Computed values

Cd2AgCu3I8 (#5) by r2SCANh => theoretical band gap 2.49 eV